{"formula": "WTi3N4", "sg": "P3m1, trigonal", "xc": "PBEsol", "ρ [g cm⁻³]": 6.756, "average nearest-neighbor distance [Å]": 1.933, "cell length a [Å]": 3.138, "lattice constant c [Å]": 11.05, "average distance from the Ti site to its 4 nearest neighbors [Å]": 1.947}
{"formula": "MgCuGaSe3", "sg": "Cm, monoclinic", "xc": "r2SCAN", "ρ [g cm⁻³]": 4.684, "average nearest-neighbor distance [Å]": 2.426, "cell length a [Å]": 13.38, "unit cell dimension b [Å]": 4.032, "lattice constant c [Å]": 5.735, "angle β between the conventional lattice vectors a and c [°]": 115.4}
{"formula": "SrAgAsO4", "sg": "Cmcm", "xc": "r2SCAN", "ρ [g cm⁻³]": 5.222, "average nearest-neighbor distance [Å]": 1.893, "cell length a [Å]": 6.100, "unit cell dimension b [Å]": 9.676, "lattice constant c [Å]": 7.206, "average distance from the Sr site to its 6 nearest neighbors [Å]": 2.493}
{"formula": "AgAu2Al", "sg": "Cm, monoclinic", "xc": "r2SCAN", "ρ [g cm⁻³]": 13.14, "average nearest-neighbor distance [Å]": 2.704, "cell length a [Å]": 9.727, "unit cell dimension b [Å]": 3.595, "lattice constant c [Å]": 4.248, "angle β between the conventional lattice vectors a and c [°]": 115.8}
{"formula": "TaW4Ti", "sg": "Cmm2", "xc": "r2SCAN", "ρ [g cm⁻³]": 16.36, "average nearest-neighbor distance [Å]": 2.738, "cell length a [Å]": 3.183, "unit cell dimension b [Å]": 4.524, "lattice constant c [Å]": 13.59, "average distance from the Ti site to its 8 nearest neighbors [Å]": 2.789}
{"formula": "Cs2Mg3Zr2S8", "sg": "P-1, triclinic", "xc": "r2SCAN", "ρ [g cm⁻³]": 3.071, "average nearest-neighbor distance [Å]": 2.603, "cell length a [Å]": 6.648, "unit cell dimension b [Å]": 7.968, "lattice constant c [Å]": 8.941, "average first-shell bond length around the Mg site [Å]": 2.495}
{"formula": "Pd2S2IBr3", "sg": "Pm", "xc": "r²SCAN+rVV10", "ρ [g cm⁻³]": 5.618, "average nearest-neighbor distance [Å]": 2.522, "cell length a [Å]": 6.488, "unit cell dimension b [Å]": 3.571, "lattice constant c [Å]": 8.799, "angle β between the conventional lattice vectors a and c [°]": 111.1}
{"formula": "V8Pd", "sg": "I4/mmm, tetragonal", "xc": "r2SCAN", "ρ [g cm⁻³]": 7.089, "average nearest-neighbor distance [Å]": 2.547, "cell length a [Å]": 8.890, "lattice constant c [Å]": 3.046, "average distance from the Pd site to its 14 nearest neighbors [Å]": 2.794}
{"formula": "NbO2At", "sg": "Cmcm, orthorhombic", "xc": "rVV10", "ρ [g cm⁻³]": 6.827, "average nearest-neighbor distance [Å]": 2.268, "cell length a [Å]": 3.876, "unit cell dimension b [Å]": 21.66, "lattice constant c [Å]": 3.881, "average distance from the Nb site to its 5 nearest neighbors [Å]": 2.019}
{"formula": "NbZn2", "sg": "I4/mmm, tetragonal", "xc": "r2SCAN", "ρ [g cm⁻³]": 8.184, "average nearest-neighbor distance [Å]": 2.673, "cell length a [Å]": 2.864, "lattice constant c [Å]": 11.07, "average distance from the Zn site to its 12 nearest neighbors [Å]": 2.759}
{"formula": "Ca3GaO", "sg": "Pm-3m, cubic", "case": "-1.6% equibiaxial strain in (001)", "xc": "r2SCAN", "remark": "doubtful: the k-mesh, or the interpolation on it, may be too coarse", "ρ [g cm⁻³]": 3.202, "average nearest-neighbor distance [Å]": 2.558, "first-shell Ga bond distance (max.) [Å]": 3.372, "strain component in the direction normal to (001) [%]": 1.388}
{"formula": "CaLaIrRuSn2", "sg": "Pmm2, orthorhombic", "xc": "r2SCAN", "ρ [g cm⁻³]": 8.080, "average nearest-neighbor distance [Å]": 2.824, "mean interatomic distance between ruthenium and its 4 nearest neighbouring atoms [Å]": 2.697, "mean interatomic distance between iridium and its 4 nearest neighbouring atoms [Å]": 2.697}
{"formula": "ordered Nb0.5Ta0.5Ru2", "sg": "Amm2, orthorhombic", "xc": "r2SCAN", "ρ [g cm⁻³]": 12.25, "average nearest-neighbor distance [Å]": 2.567, "cell length a [Å]": 4.379, "unit cell dimension b [Å]": 3.131, "lattice constant c [Å]": 13.40, "mean interatomic distance between tantalum and its 8 nearest neighbouring atoms [Å]": 2.655}
{"formula": "TiSSe", "sg": "Pnma, orthorhombic", "xc": "r2SCAN", "ρ [g cm⁻³]": 4.019, "average nearest-neighbor distance [Å]": 2.460, "cell length a [Å]": 11.90, "unit cell dimension b [Å]": 3.510, "lattice constant c [Å]": 6.288, "average distance from the Ti site to its 7 nearest neighbors [Å]": 2.649}
{"formula": "arsenic sulfoiodide", "sg": "P21/m, monoclinic", "xc": "HSE06+D3", "ρ [g cm⁻³]": 4.335, "average nearest-neighbor distance [Å]": 2.487, "cell length a [Å]": 6.786, "unit cell dimension b [Å]": 3.840, "lattice constant c [Å]": 6.888, "angle β between the conventional lattice vectors a and c [°]": 93.55}
{"formula": "NbRu3", "sg": "I4/mmm, tetragonal", "xc": "r2SCAN", "ρ [g cm⁻³]": 11.30, "average nearest-neighbor distance [Å]": 2.730, "cell length a [Å]": 3.860, "lattice constant c [Å]": 7.815, "average distance from the Ru site to its 12 nearest neighbors [Å]": 2.741}